Simulation summary

According to r2SCAN+rVV10, orthorhombic CoHfTe2 (Cmce) has a number of electrons in occupied 3d states per Co atom of 7.9, a Co 3d-band center vs. E_F (occupied states) of -2.05 eV, a number of electrons in occupied 5d states per Hf atom of 3.2, a Hf 5d-band center vs. E_F (occupied states) of -2.95 eV, a number of electrons in occupied 5s states per Te atom of 1.8 and a Te 5s-band center vs. E_F (occupied states) of -11.73 eV.

At the DFT-r2SCAN level, tetragonal Al11S16 (P-4m2) shows a number of electrons in occupied 3p states per Al atom of 1.6, a number of electrons in occupied 3p states per S atom of 4.7 and a S 3p-band center vs. E_F (occupied states) of -5.50 eV.

At the DFT-r2SCAN level, tetragonal BInO2 (P41) shows a number of electrons in occupied 5s states per In atom of 1.6, an In 5s-band center vs. VBM (occupied states) of -2.60 eV, a number of electrons in occupied 5p states per In atom of 0.8, an In 5p-band center vs. VBM (occupied states) of -3.15 eV, a number of electrons in occupied 2p states per B atom of 1.1 and a B 2p-band center vs. VBM (occupied states) of -7.19 eV.

At the DFT-r2SCAN level, monoclinic PdSnSr (C2/m) shows a number of electrons in occupied 4d states per Pd atom of 9.5, a Pd 4d-band center vs. E_F (occupied states) of -3.29 eV, a number of electrons in occupied 5s states per Sn atom of 1.6, a Sn 5s-band center vs. E_F (occupied states) of -7.43 eV, a number of electrons in occupied 5p states per Sn atom of 3.2 and a Sn 5p-band center vs. E_F (occupied states) of -2.43 eV.

According to r2SCAN+U, monoclinic As2CaFeO7 (P21/c) has a number of electrons in occupied 2p states per O atom of 5.1 and an O 2p-band center vs. VBM (occupied states) of -4.19 eV.

According to r2SCAN+U, rhombohedral CrMn2O24P6Ti3 (R3) has a number of electrons in occupied 3p states per P atom of 1.0, a P 3p-band center vs. VBM (occupied states) of -7.69 eV, a number of electrons in occupied 2p states per O atom of 5.0 and an O 2p-band center vs. VBM (occupied states) of -5.46 eV.

At the DFT-r2SCAN level, Sr2MgGa2 (C2/m) shows a number of electrons in occupied 4s states per Ga atom of 1.5, a Ga 4s-band center vs. E_F (occupied states) of -5.94 eV, a number of electrons in occupied 4p states per Ga atom of 3.2 and a Ga 4p-band center vs. E_F (occupied states) of -1.44 eV.

At the DFT-r2SCAN level, monoclinic NOZr4 (C2/c) shows a number of electrons in occupied 4d states per Zr atom of 2.8, a Zr 4d-band center vs. E_F (occupied states) of -2.03 eV, a number of electrons in occupied 2p states per O atom of 4.9, an O 2p-band center vs. E_F (occupied states) of -7.17 eV, a number of electrons in occupied 2p states per N atom of 4.1 and a N 2p-band center vs. E_F (occupied states) of -5.23 eV.